Simulation summary

Q: What does DFT (PBEsol) give for N diffusion along the coincidence interface of Cu(111) with Ru(0001) (near-coincidence match 13:12, rotated through 16.1°, Ru layer strained in plane by -2.7% and -2.7%) (remark: the same calculation in r2SCAN missed its lab check; an idealized interface)?
A: The energy of the interstitial N above the most stable state of N there is 0.00 eV.